Calculated properties

transition-state theory on ωB97M-V//r2SCAN+rVV10 with a CCSD(T) cluster correction run on Si0.5Ge0.5(100)-2×1 capped with one H per dimer atom, etch step (*Si)2GeF2 + HF(g) + H2O(g) → (*Si)GeF3 + *SiH + H2O(g) (HF breaking the Ge-Si back bond, with H2O as the proton's relay; once the site has reacted with 1 HF), 1.22 nm² cell, Ge site starting with 1.74 and 1.76 Å bonds to F and 2.39 and 2.39 Å bonds to Si (remark: r2SCAN+rVV10 missed its lab check on barriers; a lower path may exist; one random arrangement of the alloy) finished: log10 of the first-order rate constant in s⁻¹ for reaction of the adsorbed reactant at 25 °C = -24.9, log10 of the first-order rate constant in s⁻¹ for reaction of the adsorbed reactant at 250 °C = -9.1, log10 of the first-order rate constant in s⁻¹ for reaction of the adsorbed reactant at 600 °C = -0.7
transition-state theory on r2SCAN+rVV10 run on a-SiO2 (4.1 OH/nm²), reaction O-H* + Ru(tmm)(CO)3 → O-Ru(CO)3(tmm·H)* (Ru(tmm)(CO)3 = tricarbonyl(trimethylenemethane)ruthenium) at a full inhibitor layer of HCOOH (bound by HCOOH + OH* → CHO2* + H2O; 4.1 per nm²), less one molecule per cell,, at a gas pressure of 10 Pa, in a 1.45 nm² simulation cell (remark: not checked against measurements; one patch of a glass that a learned potential made; the slab has a lower form; with estimated vibrations) finished: Arrhenius activation energy of the reaction from the adsorbed state at 250 °C = 1.20 eV, log10 of the attempt frequency for reaction from the adsorbed state in s⁻¹ at 250 °C = 11.9, log10[k(250 °C)/s⁻¹] for the adsorbed precursor state reacting = 0.3, log10 of the backward rate constant (s⁻¹) at 250 °C = 5.0, log10 of the site-normalised forward rate (s⁻¹) at 250 °C, reverse step neglected = -8.4
r2SCAN+rVV10//rev-vdW-DF2 run on the reaction SiH3* → SiH2* + H* on Ir(111) (remark: not checked against measurements) finished: surface reaction energy ΔE, each adsorbate in its own cell = -1.23 eV
transition-state theory on rev-vdW-DF2//r2SCAN+rVV10 run on bare Ru(0001), (1-ethyl-1,4-cyclohexadiene)(ethylbenzene)ruthenium adsorbed on a full inhibitor layer of bis(dimethylamino)dimethylsilane (bound by SiMe2(NMe2)2 → SiC6H17N2* + ½ H2; 1.9 per nm²), less one molecule per cell,, 1.57 nm² cell (remark: not checked against measurements; with estimated vibrations) finished: Arrhenius activation energy for molecular desorption (250 °C) = 1.27 eV, log10 of the rate coefficient for molecular desorption in s⁻¹ at 150 °C = 2.0, log10 of the rate coefficient for molecular desorption in s⁻¹ at 250 °C = 4.9, log10 of the rate coefficient for molecular desorption in s⁻¹ at 350 °C = 6.9
HSE06 on r2SCAN geometries run on amorphous In-Ga oxide (In:Ga = 3:1), O atom (bonded to 4 In; 3.74 Å from the defect) at an O vacancy holding one H (charge +1; as H on metal; the missing O was bonded to 1 In and 2 Ga; nearest metals Ga at 1.7 Å, In at 2.2 Å, Ga at 2.4 Å, Ga at 2.7 Å and Ga at 3.5 Å) (remark: such values missed their lab check; a learned potential made the glass) finished: ¹⁷O C_Q = 3.85 MHz
B3LYP-D4/C-PCM run on third transition state in the aqueous cleavage of the Si-N bond of Si(NH2)2F-NHSiH3 (a cluster model of silicon nitride) by water, 1 further explicit water, in pure water, associative path; at this point: H transfer finished: Si-N bond distance (bond to the leaving group) = 1.979 Å, imaginary frequency magnitude = 74 cm^-1
r2SCAN+rVV10//rev-vdW-DF2 run on scission of surface-bound CHCHCHCC into surface-bound CHCHCH and C2 on the Ni/Si termination of NiSi(111) (remark: not checked against measurements) finished: surface reaction energy ΔE, each adsorbate in its own cell = -0.20 eV
ωB97M-V//PBE0-D3(BJ) run on gas-phase reaction RhF6 → RhF4 + F2 (remark: not checked against measurements) finished: reaction enthalpy at 298 K = 147.5 kJ mol⁻¹
CCSD(T)//ωB97X-D3(BJ) run on Cl⁺ fragment ion production via e⁻ + MoOFCl → MoOF + Cl⁺ + 2e⁻ in the gas phase (remark: not checked against measurements; some of this molecule's thresholds have a large triples correction) finished: thermochemical threshold Eth(0 K) = 17.18 eV
r2SCAN+rVV10 run on monoclinic ZrO2(-111) ALD starting surface with 4.5 bridging hydroxyls (OH) per nm², reaction O-H* + ZrCp(NMe2)3 → O-Zr(C5H5)(NMe2)2* + HNMe2 (first ligand exchange), periodic surface cell, 1.33 nm² (remark: the saddle covers only part of the step; the saddle may be that of another motion) finished: zero-point correction to the activation barrier (from an intermediate) = -0.05 eV, ZPE contribution to the saddle-point energy relative to the separated reactants = 0.07 eV
r2SCAN-D4//ωB97X-D3(BJ) run on gaseous FeI(CO), name: carbonyliodoiron (remark: not checked against measurements; probably a little low, as the bonds to iodine come out too short) finished: vertical electron affinity = 1.34 eV, anion vertical electron detachment energy (VEDE) = 1.59 eV
hybrid DFT (HSE06) run on HfO2 (hafnium oxide) [Pca21], substitutional Au on the Hf site, using elemental reference phases for the atomic chemical potentials (remark: a hybrid suits this metal reservoir poorly; not checked against measurements) finished: ΔEf(q = -3) with the Fermi energy at the VBM = 21.27 eV
ωB97X-D3(BJ) run on gaseous CoOBr⁺, quartet, rearranged, cation of: bromooxocobalt finished: d(Co–O) = 1.774 Å, d(Co–Br) = 2.458 Å, θ_Br-Co-O = 47 °
CCSD(T)//PBE0-D3(BJ) run on gas-phase reaction In(NEtMe) → InH + MeN=CHMe (remark: not checked against measurements) finished: reaction enthalpy at 298 K = 129.5 kJ mol⁻¹
HSE06-D3(BJ)//r2SCAN+rVV10 run on Ge(100)-(2×1) slab fully H-capped at the dimers, one H per dimer atom, etch step (*Ge)2(*GeH)GeH + H2O(g) → (*Ge)(*GeH)GeH(OH) + *GeH (H2O breaking the Ge-Ge back bond), 1.28 nm^2 surface supercell (remark: r2SCAN+rVV10 missed its lab check on barriers) finished: activation energy from the adsorbed state = 1.82 eV, transition-state energy relative to the separated reactants = 1.59 eV, activation barrier in the reverse direction = 0.75 eV, max_(i<j) (Ej − Ei) along the reaction path = 1.82 eV
optB88-vdW//rev-vdW-DF2 run on CCHCCHCO/Rh(111) adsorption system (remark: the same calculation in rev-vdW-DF2 missed its lab check) finished: formation energy w.r.t. CH4(g) + H2O(g) + H2(g) = 5.72 eV